When AcSb₂O₄I (No. 38) is calculated with r²SCAN+rVV10, the density ρ is 6.74 g/cm³, the energy relative to competing phases is 54 meV atom⁻¹ and the cohesive energy per atom is 4.80 eV atom⁻¹.